DFT results

Task: estimate the PBE result for Sr2HfRuO6 (space group P4/mbm) (remark: doubtful: it includes the strain energy of another functional's geometry).
Answer: total energy with respect to the I4/m-ordered phase 17.44 meV atom⁻¹